| crystal | system | theory | remark | ionization energy [eV] |
|---|---|---|---|---|
| BiSbS3 | sheet, -1.6% biaxial strain in its plane | PBE | doubtful | 6.1 |
| As2S3 | sheet | RPBE+D3 | - | 5.5 |
| bismuth trisulfide | 2D sheet | HSE06 | - | 6.9 |
| P₂SeS₂ | 2D sheet, constrained to the As₂SeS₂ lattice | HSE06 | - | 6.6 |
| SnGeBi4Se8 | sheet | HSE06+D3(BJ) | doubtful | 5.9 |
| ZrTiSnS6 | sheet, on the lattice of ZrTiSnSe6 | PBE | - | 6.6 |
| SnMgO₂ | 2D sheet, in-plane strain: +1%, biaxial | HSE06@PBE | doubtful: the k-points may have missed a band edge, or a crossing of bands | 5.8 |
| Al2SeS | sheet | HSE06 | - | 6.6 |
| Sb₂SSeTe | 2D sheet, in-plane strain: +3%, biaxial | PBE+D3(BJ) | doubtful | 5.0 |
| WCrO₆ | 2D sheet | PBEsol | doubtful | 8.9 |
| Sn₂AsPCl₂ | 2D sheet | r²SCAN+SOC | doubtful | 6.0 |
| Zr₂S₃Se | 2D sheet | PBEsol | - | 6.0 |